When a technetium substitutional on silicon in alpha-quartz silica (charge -1, spin 2, about C2 symmetry, nucleus: Si with 4 O at 1.58 to 1.63 Å, 3.19 Å from the atom with the most spin, mean of 2 alike) is calculated with DD-PBE0 on HSE06 geometries (remark: the isotropic part lacks core polarization), the isotropic hyperfine constant a(²⁹Si) is -4.91 MHz and the ²⁹Si anisotropic HFCC A_aniso (A∥ = A_iso + 2A_aniso) is -0.67 MHz. When extra O atom at an interstitial site near the amorphous HfO2/amorphous In2O3 interface (6.8 Å from interface 1 in a-In2O3, coordinated by 1 In and 2 O in the +2 charge state and by 4 In in the -2 charge state) is calculated with r2SCAN (remark: one site in one model; one charge is only metastable; the glass itself may hold the carrier; includes a wider rearrangement of the stack; the defect moves or rebonds away from this site; its depth differs with its charge; the same calculation in HSE06 missed its lab check), the thermodynamic charge-state transition energy (0/-2) measured from the valence band top of amorphous In2O3 is 1.34 eV. We ran PBEsol on HSE06 geometries on an oxygen substitutional on arsenic adjacent to a nitrogen substitutional on arsenic in gallium arsenide (charge 0, spin 1/2, about Cs symmetry, nucleus: Ga with 1 N at 2.03 Å and 3 As at 2.48 to 2.50 Å, 3.38 Å from the atom with the most spin) (remark: this charge is never the stable one) and found that its Voronoi atomic spin population ρ is 0.015 electrons. When an O atom (bonded to 2 In and 1 Ga at 1.81 to 2.15 Å) in amorphous In-Ga-Zn-O (In:Ga:Zn = 2:3:1) (non-defective cell, melt-quench realization 8) is calculated with r²SCAN with semicore states (remark: such values missed their lab check; a learned potential made the glass), the nuclear quadrupole coupling constant C_Q of ¹⁷O is 5.28 MHz.